Calculated properties

[DFT-PBEsol] tetragonal Fe2InAgTe4 [I-42m, #121], biaxial ε∥ = +1.5%, (001) plane: lattice constant a = 6.232 Å, c = 11.95 Å, ρ = 6.045 g cm⁻³, avg. NN distance rNN = 2.609 Å, shortest bond length from Fe to its first coordination sphere = 2.550 Å, longest Fe–X distance (X = first-shell neighbor) = 2.550 Å
[HSE06@PBE] cubic Rh2CaO4 [Fd-3m, #227], uniaxial strain ε = +1.5% along [111]: theoretical minimum direct band gap = 2.973 eV
[SCAN] LaAlLu2O6 [Amm2] (remark: doubtful: it includes the strain energy of another functional's geometry): ΔHf = -3.62 eV atom⁻¹
[PBE+D3(BJ)] trigonal ordered W0.75Mo0.25S0.5Se1.5 [P3m1, #156], biaxial ε∥ = -1.6%, (0001) plane: lattice constant a = 3.195 Å, c = 25.37 Å, ρ = 8.776 g cm⁻³, avg. NN distance rNN = 2.483 Å, shortest bond length from Mo to its first coordination sphere = 2.401 Å, longest Mo–X distance (X = first-shell neighbor) = 2.520 Å